Simulation summary

crystal	space group	measured	functional	high-frequency dielectric constant ε_∞	ionic part of the relative permittivity	real part of the refractive index	birefringence Δn	below-bandgap Fresnel reflectance	electronic polarisability [Å³ per formula unit]
Lu2Si2O7	C2/m	Lu2Si2O7 (C2/m): refractive index 1.74 (Ce-doped)	r2SCAN	3.10	5.36	1.76	0.063	0.076	13.6